{"formula": "gaseous Ta(NMe2)3⁻", "case": "doublet, anion of: tris(dimethylamido)tantalum", "xc": "ωB97X-D3(BJ)", "remark": "the ion is at best metastable", "shortest centre–ligand Ta–N bond distance [Å]": 2.014, "center-to-ligand d_max(Ta–N) [Å]": 2.050, "minimum bond angle θ(N–Ta–N) [°]": 106, "max. bond angle N-Ta-N [°]": 138}
{"formula": "tantalum nitride", "sg": "P6̄m2", "case": "WC-type, uniaxial tension along [21̄1̄0], other stress components relaxed", "xc": "r2SCAN meta-GGA", "shortest Ta–N bond length at peak stress among bonds present in the unstrained crystal [Å]": 2.15, "d_max(Ta–N) at peak stress over pairs that are neighbors at zero strain [Å]": 2.43}
{"formula": "gaseous Ta(NH2)5", "case": "name: pentaamidotantalum", "xc": "ωB97X-D3(BJ)", "shortest centre–ligand Ta–N bond distance [Å]": 1.995, "center-to-ligand d_max(Ta–N) [Å]": 2.032, "minimum bond angle θ(N–Ta–N) [°]": 85, "max. bond angle N-Ta-N [°]": 174}
{"formula": "gaseous Ta(NtBu)(NEt2)3", "case": "name: (tert-butylimido)tris(diethylamido)tantalum (TBTDET)", "xc": "ωB97X-D3(BJ)", "shortest centre–ligand Ta–N bond distance [Å]": 1.772, "center-to-ligand d_max(Ta–N) [Å]": 2.012, "minimum bond angle θ(N–Ta–N) [°]": 107, "max. bond angle N-Ta-N [°]": 111}